DFT results

At the PBE0-D3(BJ)//ωB97X-D3(BJ) level, the gas-phase dissociation WOCl4(py) → WOCl3(py) + Cl (py: pyridine) (remark: not checked against measurements) shows a bond dissociation energy at 0 K of 2.42 eV.